Simulation summary

heavily doped InGaZnO4 (R3m) in which 1.4×10²¹ tantalum atoms per cm³ replace 11.1% of the zinc atoms (crystal with Ga and Zn in separate layers, periodic array of neutral dopants, at the undoped r2SCAN lattice, lowest competing form, site symmetry 1) was studied in r2SCAN (remark: not checked against measurements), where its energy relative to the preferred form with site symmetry m equals -0.02 eV, its mean bond distance between the tantalum atom and its first neighbours equals 2.009 angstrom, its shortest Ta nearest-neighbor distance equals 1.915 angstrom, its d_max(Ta–NN) equals 2.239 angstrom, its distance of Ta from the ideal lattice position equals 0.13 angstrom and its total moment μ_tot per dopant equals 0.98 μ_B.